{"formula": "GaAlAs2 (P-4m2) at a substitutional Cd doping level of 1.4×10²¹/cm³ (12.5% of Ga positions)", "case": "ordered alloy, periodically repeated neutral dopants, lattice constants fixed at the undoped r2SCAN values, no SOC", "xc": "LAK on r2SCAN geometries", "remark": "not checked against measurements", "shift of the lowest VBM sublevel (doped − undoped) [eV]": -0.622, "lowest-sublevel spectral weight of the split valence band edge Ev [%]": 10, "ΔE on doping of the 2nd-lowest split VBM level [eV]": 0.195, "spectral weight carried by the second-lowest component of the split valence band maximum [%]": 88}
{"formula": "carbon-doped cubic BN (space group F-43m), 6.25% N-site substitution, 5.3×10²¹ cm⁻³", "case": "without spin-orbit coupling, periodic arrangement of neutral dopant atoms, undoped bulk r2SCAN cell dimensions", "xc": "TASK on r2SCAN geometries", "remark": "not checked against measurements", "shift of the lowest VBM sublevel (doped − undoped) [eV]": -1.278, "lowest-sublevel spectral weight of the split valence band edge Ev [%]": 14, "ΔE on doping of the 2nd-lowest split VBM level [eV]": 0.594, "spectral weight carried by the second-lowest component of the split valence band maximum [%]": 84}
{"formula": "Ce_Ga-substituted α-Ga2O3 (R-3c) at an Ce fraction of 1.56% on the Ga site, 6.5×10²⁰ cm⁻³", "case": "without spin-orbit coupling, periodic arrangement of neutral dopant atoms, undoped bulk r2SCAN cell dimensions", "xc": "r²SCAN", "remark": "not checked against measurements; dopant states pin the Fermi level, so the carrier count is an estimate", "energy of the lowest majority-spin VBM-derived level relative to the undoped VBM [eV]": -0.015, "spectral weight of the lowest level of the split valence band edge (majority spin) [%]": 85, "energy of the second-lowest majority-spin VBM-derived level relative to the undoped VBM [eV]": 0.073, "majority-spin spectral weight of the second-lowest VBM sublevel [%]": 9}
{"formula": "Zn2SnO4 (P4122) with Mo at 1.5×10²¹ cm⁻³ on 12.5% of Sn sites", "case": "without spin-orbit coupling, periodic arrangement of neutral dopant atoms, undoped bulk r2SCAN cell dimensions", "xc": "r²SCAN", "remark": "not checked against measurements", "energy of the lowest majority-spin VBM-derived level relative to the undoped VBM [eV]": -0.131, "spectral weight of the lowest level of the split valence band edge (majority spin) [%]": 15, "energy of the second-lowest majority-spin VBM-derived level relative to the undoped VBM [eV]": 0.008, "majority-spin spectral weight of the second-lowest VBM sublevel [%]": 75}
{"formula": "SiGe (F-43m) with Mg on 1.56% of the Ge sites (3.7×10²⁰ cm⁻³)", "case": "ordered alloy, periodic array of neutral dopants, at the undoped r2SCAN lattice, no spin-orbit coupling", "xc": "r²SCAN", "remark": "not checked against measurements; its carriers are neither clearly free nor bound; the valence band edge is ill-defined", "energy of the lowest minority-spin VBM-derived level relative to the undoped VBM [eV]": -0.248, "minority-spin spectral weight of the lowest level of the split valence band edge [%]": 44, "ΔE on doping, 2nd-lowest split VBM level (minority spin) [eV]": 0.296, "share of the valence-band-edge spectral weight in its second-lowest split component (minority spin) [%]": 55}
{"formula": "4H-SiC (P63mc) with Te on 0.781% of the C sites (3.8×10²⁰ cm⁻³)", "case": "periodic array of neutral dopants, site beside 4 Si (hexagonal), at the undoped r2SCAN lattice, site symmetry m, no spin-orbit coupling", "xc": "r²SCAN", "remark": "not checked against measurements; another form is close in energy, and other methods may prefer it", "shift of the lowest VBM sublevel (doped − undoped) [eV]": -0.082, "lowest-sublevel spectral weight of the split valence band edge Ev [%]": 27, "ΔE on doping of the 2nd-lowest split VBM level [eV]": 0.048, "spectral weight carried by the second-lowest component of the split valence band maximum [%]": 41, "shift on doping of the third-lowest level of the split valence band edge [eV]": 0.251, "spectral weight of the third-lowest split valence-band-edge level [%]": 16}
{"formula": "CdTe:Sb (F-43m, N_Sb = 4.5×10²⁰ cm⁻³, 3.12% of Te sites)", "case": "periodic doping, neutral charge state, lattice vectors held at pristine r2SCAN+rVV10 values, SOC off", "xc": "r²SCAN", "remark": "not checked against measurements", "shift of the lowest VBM sublevel (doped − undoped) [eV]": -0.349, "lowest-sublevel spectral weight of the split valence band edge Ev [%]": 16, "ΔE on doping of the 2nd-lowest split VBM level [eV]": 0.143, "spectral weight carried by the second-lowest component of the split valence band maximum [%]": 83}
{"formula": "cubic SrTiO3 (Pm-3m) with Nb on 3.7% of the Ti sites (6.2×10²⁰ cm⁻³)", "case": "periodic array of neutral dopants, at the undoped r2SCAN lattice, no spin-orbit coupling", "xc": "LAK on r2SCAN geometries", "remark": "not checked against measurements; forms that distort the whole host were lower", "shift of the lowest VBM sublevel (doped − undoped) [eV]": -0.143, "lowest-sublevel spectral weight of the split valence band edge Ev [%]": 9, "ΔE on doping of the 2nd-lowest split VBM level [eV]": -0.034, "spectral weight carried by the second-lowest component of the split valence band maximum [%]": 91}
{"formula": "Zn2SnO4 (P4122) with Sb at 3.1×10²¹ cm⁻³ on 12.5% of Zn sites", "case": "periodically repeated neutral dopants, site with 4 O neighbors and point symmetry 2, r2SCAN lattice constants of the pristine host, no SOC", "xc": "TASK on r2SCAN geometries", "remark": "not checked against measurements", "shift of the lowest VBM sublevel (doped − undoped) [eV]": -0.233, "lowest-sublevel spectral weight of the split valence band edge Ev [%]": 23, "ΔE on doping of the 2nd-lowest split VBM level [eV]": -0.026, "spectral weight carried by the second-lowest component of the split valence band maximum [%]": 12, "shift on doping of the third-lowest level of the split valence band edge [eV]": 0.019, "spectral weight of the third-lowest split valence-band-edge level [%]": 44}
{"formula": "heavily cadmium-doped BAs (F-43m, 1.1×10²¹ dopant atoms/cm³ on 3.12% of the boron sites)", "case": "without spin-orbit coupling, periodic arrangement of neutral dopant atoms, undoped bulk r2SCAN cell dimensions", "xc": "r²SCAN", "remark": "not checked against measurements", "shift of the lowest VBM sublevel (doped − undoped) [eV]": -0.825, "lowest-sublevel spectral weight of the split valence band edge Ev [%]": 26, "ΔE on doping of the 2nd-lowest split VBM level [eV]": 0.364, "spectral weight carried by the second-lowest component of the split valence band maximum [%]": 70}